With r2SCAN meta-GGA, we obtain for an O atom (bonded to 4 In; to 3 In without the defect; 3.07 Å from the defect) at an O vacancy holding one H (charge +1; as H on metal; the missing O was bonded to 1 In, 1 Ga and 2 Zn; nearest metals Zn at 1.6 Å, In at 2.2 Å, Zn at 2.6 Å, Ga at 3.1 Å and In at 3.4 Å) in a-InGaZnO4 (cooling rate 270 K/ps) (remark: not checked against measurements; a learned potential made the glass; includes a lasting rearrangement of the glass; without the cell's charged background, about 0.2 eV higher per unit of positive charge; with the core hole its sign may differ) an O 1s binding energy shift without final-state effects, relative to the O average in the defect-free film of 0.23 eV and a defect-induced initial-state shift in the O 1s binding energy of the same atom of 0.34 eV.